Computed values

## Sn3Te2S2 (C2/m)
r2SCAN+rVV10 results
bulk modulus K: 36 GPa

## WCs2SCl5 (I4mm)
r2SCAN+U+rVV10 results
magnetic moment: 0.0 μ_B/atom

## Sr2Ga7Al (P-4m2)
r²SCAN results
free-carrier plasma energy without interband screening: 4.33 eV
smallest eigenvalue of the unscreened plasma frequency tensor: 2.42 eV
energy of the lowest plasmon mode: 12.98 eV
absorptance averaged over the solar spectrum in the opaque limit: 39 %
luminous transmittance of a 10 nm thick film: 14 %
width of the energy range where the principal components of Re ε differ in sign: 0.21 eV

## CeRbSe2 (R-3m)
r2SCAN+rVV10 shifted to the HSE06 gap results
threshold energy for direct absorption of 1 per micrometer: 3.18 eV
calculated blueshift of the absorption onset from the bandgap: 0.15 eV
threshold energy for direct absorption of 10 per micrometer: 5.05 eV
direct absorption coefficient at 589 nm: 0.00 per μm
limiting efficiency of a 0.5-micrometre-thick solar cell based on the direct absorption spectrum: 2.2 %

## ZrTl2Si3O9 (P6_3/m)
r²SCAN results
enthalpy of formation: -2.8 eV atom⁻¹

## RbBaBF6 (P1)
r²SCAN results
effective hole mass m_h parallel to [110]: 4.2 m₀
effective hole mass m_h parallel to [1−10]: 7.8 m₀

## KCu2VS4 (Ama2)
r²SCAN results
mean Bader basin volume V_Bader of K: 22.8 Å³
mean Bader basin volume V_Bader of Cu: 13.3 Å³
mean Bader basin volume V_Bader of V: 9.3 Å³
mean Bader basin volume V_Bader of S: 29.6 Å³

## SnAu2Pd5 (I4/mmm)
r²SCAN results
enthalpy of formation: -0.3 eV atom⁻¹

## Pb4AlSb3O13 (R3m)
r²SCAN results
energy separation between the two highest valence bands: 0.07 eV

## Zr3Li14K2O14 (Immm)
r²SCAN results
m*_h,a: 1.1 m₀
hole effective mass along [010]: 11 m₀
m*_h,∥c: 15 m₀

## MnCaTl2Cl6 (R-3)
r2SCAN+U+rVV10 results
m_h (∥ ab): 16 m₀

## CsBeI3 (C2/m)
r2SCAN+rVV10 results
G: 6.4 GPa
Young's modulus: 16.3 GPa
Poisson ratio (ν): 0.28
calculated density: 4.39 g/cm3
incompressibility K: 11.8 GPa
universal anisotropy index A^U: 0.69

## CsTlIrF6 (P312)
r2SCAN shifted to the HSE06 gap results
refractive index in the long-wavelength limit: 1.60
high-frequency dielectric constant ε_∞: 2.58
refractive index n (λ = 589 nm): 1.42
Δn (long-wavelength limit): 0.091
Δn at 589 nm: 0.217
threshold energy for direct absorption of 1 per micrometer: 1.95 eV

## Ca3Mn2O7 (I4/mmm)
r2SCAN+U results
enthalpy of formation: -2.7 eV atom⁻¹

## Zn6TiMg5 (Cmmm)
r²SCAN results
3d-projected local density of states at the Fermi level per eV per titanium atom: 1.71
3d-projected local density of states at the Fermi level per eV per zinc atom: 0.007

## Ta3C2P (P6_3/mmc)
r²SCAN results
mean Bader basin volume V_Bader of Ta: 11.5 Å³
mean Bader basin volume V_Bader of C: 11.7 Å³
mean Bader basin volume V_Bader of P: 17.4 Å³